Computed values

SevenNet-0 (machine-learned potential) run on Mg2BiSbO6 (#148) (remark: without LO-TO splitting) finished: top zone-centre optical mode = 619 cm⁻¹
PET-OMat-S (machine-learned potential) run on V3Sb (#223), on the lattice of V3Ge (remark: without LO-TO splitting) finished: top zone-centre optical mode = 331 cm⁻¹
HSE06 run on MoWGe4 (#65), at 3 GPa (remark: without LO-TO splitting) finished: top zone-centre optical mode = 286 cm⁻¹
PBEsol run on La2Ag3Zn (#8) (remark: without LO-TO splitting) finished: top zone-centre optical mode = 166 cm⁻¹